Formula; System; Functional; Remark; Result
clean Mo(110); "band of the skeletal bend at CH bonded to two C and Ru (mixed with the bend of CH bonded to two C and Ru; skeletal bend at Ru bonded to five C and four Mo; the higher in wavenumber of 2 such; 2 modes per cell) at the reacting site after the step RuCp2 → Ru(C5H5)* + C5H5*, cell covering 1.1 square nanometres"; r2SCAN+rVV10; "not checked against measurements; the product may have lower forms"; IR band intensity per simulation cell (electric field along the surface normal) 0.3 km/mol
Br-covered Ru(10-10) (1.1 Br atoms per nm² on the terrace); etch step *Ru + *Br → RuBr(g) (the Ru is an adatom, and takes Br from the terrace), simulation cell with a 0.92 nm² cross-section parallel to the surface; transition-state theory on rev-vdW-DF2//r2SCAN+rVV10; "not checked against measurements; another form of the site takes a further ligand with no barrier; its electronic state is in doubt; r2SCAN+rVV10's magnetism here may be an artefact; the products lie above the transition state"; "log10 of the rate coefficient for barrier crossing in s⁻¹ at 25 °C 5.5; log10 of the rate coefficient for barrier crossing in s⁻¹ at 250 °C 8.5; log10 of the rate coefficient for barrier crossing in s⁻¹ at 600 °C 10.1"